{"formula": "Ag6SnF12", "sg": "R-3", "xc": "r²SCAN", "bulk resistivity times mean free path along the axis where the product is largest [×10⁻¹⁶ Ω m²]": 250, "degree of spin polarization of the current [%]": -100}
{"formula": "HfZrCu", "sg": "P4/mmm, #123", "xc": "r²SCAN", "bulk resistivity times mean free path along the axis where the product is largest [×10⁻¹⁶ Ω m²]": 31.7}